Compound & Case & Method & Remark & Result \\
\hline
(101)-oriented α-cristobalite SiO$_2$ with 4.9 single surface silanol groups per square nanometer & etch step (*O)3SiBr + HCl(g) → (*O)2SiBrCl + *OH (HCl breaking the Si-O back bond), simulation cell of 1.63 nm² & HSE06-D3(BJ)//r2SCAN+rVV10 & not checked against measurements & energy change on adsorption of the intact reactant (negative if bound) -0.35 eV; energy of reaction (infinitely separated reactants to product) 0.93 eV; ΔE$_{rxn}$ (separated reactants → product, best site found) 0.11 eV \\
F-terminated Si(111) with one F per top-layer Si atom & etch step (*Si)3Si• + C2F6(g) → (*Si)3SiF + CF3(CF2)(g) (the dangling bond taking F from C2F6), surface area of 1.15 nm² per cell & HSE06-D3(BJ)//r2SCAN+rVV10 with a CCSD(T) cluster correction & not checked against measurements & energy of adsorption before the reaction step (negative if bound) -0.18 eV; ΔE (separated reactants → separated products) -0.31 eV; energy of reaction from the isolated reactants to the adsorbed products, without desorption -0.45 eV; E$_{des}$(product) 0.14 eV \\
clean Si(001)-2×1 terminated by a monolayer of Ge & reaction BH3(g) → BH2* + H* (dissociative adsorption) at the two atoms of one dimer (bare Ge and bare Ge), A = 2.36 nm² per surface cell & RPBE//r2SCAN+rVV10 & not checked against measurements & energy of adsorption before reaction, with negative values for bound states -0.93 eV; E$_{rxn}$ (product vs. separated reactants) -0.89 eV \\